amorphous InGaZnO4 of low density (5.24 g/cm³), O atom (bonded to 3 In; 3.80 Å from the defect) at an O vacancy holding one H (charge +1; as H on metal; the missing O was bonded to 2 In and 1 Zn; nearest metals In at 2.0 Å, In at 2.1 Å, Zn at 2.2 Å, Zn at 3.1 Å and Ga at 3.2 Å) | LAK on r2SCAN geometries (remark: such values missed their lab check; a learned potential made the glass) | quadrupole coupling C_Q of ¹⁷O 1.73 MHz